At the level of a mean-field microkinetic model on rev-vdW-DF2 (worse than guessing on published processes), thermal ALD of TiSi2 on Si/Ti-terminated C54-TiSi2(131) (axes a < b < c) from Ti(N(CH3)2)4, then SiH3Cl (doses: 10 Pa for 2 s then 100 Pa for 10 s, with 5 s purges) (remark: this model missed its lab check; the model has no sink for the precursor's carbon, so any that stays limits growth; saturation is unsure, as dense layers rebuild the surface; no growth of TiSi2, with solid SiC favoured; that may be false, as this functional puts deposition too far uphill) shows a net Si growth per cycle (100 °C) of 0.00 atoms/nm², a net Ti growth per cycle (100 °C) of 0.00 atoms/nm², a net Si growth per cycle (200 °C) of 0.00 atoms/nm², a net Ti growth per cycle (200 °C) of 0.00 atoms/nm², a net Si growth per cycle (300 °C) of 0.00 atoms/nm² and a net Ti growth per cycle (300 °C) of 0.00 atoms/nm².